InN$_2$Y (space group No. 123), +1% isotropic strain within the (001) plane; DFT (PBEsol); lattice constant a 3.406 Å; lattice constant c 4.739 Å; density 6.999 g/cm³; mean distance to the nearest neighbour 2.370 Å; shortest distance from N to its first shell of neighbours 2.370 Å; longest distance from N to its first shell of neighbours 2.408 Å